Simulation summary

Compound, Case, Theory, Remark, "Cu 2p3/2 BE (vs. E_F, one-point calibration to experiment) [eV]", Copper 2p3/2 core-electron binding energy shift (ΔCEBE) from the same level in the substrate [eV]
clean Cu(111), "surface Cu atom (bonded to H and 9 Cu; level with the adsorbate-free surface's top heavy atom; one of 2 alike) beside reacted AlH3(NEtMe2) (split into C4H13AlN (on Cu) and H (on Cu)), coverage 1.14 per nm²", RPBE ΔSCF on r²SCAN+rVV10 geometries, "its lab check passed, but had no case like this; other products may be lower", 932.71, -0.10